Simulation summary

According to r2SCAN+U and PBEsol+U, CuFe2InSe4 (space group I-42m) has a max. thickness-shear k² of 0.1 %, a largest effective transverse piezoelectric coefficient of a clamped film of 0.05 C/m2 and a highest piezoelectric harvester figure of merit of 0.02 GPa. According to r²SCAN, orthorhombic Sn₂Sr₃Ba (space group No. 26) has a max. thickness-shear k² of 0.4 %, a largest effective transverse piezoelectric coefficient of a clamped film of 0.17 C/m2 and a highest piezoelectric harvester figure of merit of 0.12 GPa. At the r2SCAN+U and HSE06 level, rhombohedral SnSc₂MnO₆ (space group No. 146) shows a max. thickness-shear k² of 0.3 %, a largest effective transverse piezoelectric coefficient of a clamped film of 0.30 C/m2 and a highest piezoelectric harvester figure of merit of 0.68 GPa. At the r2SCAN+U and HSE06 level, Gd5Mo2O12 (space group P1) shows a max. thickness-shear k² of 0.6 %, a largest effective transverse piezoelectric coefficient of a clamped film of 0.36 C/m2 and a highest piezoelectric harvester figure of merit of 0.8 GPa.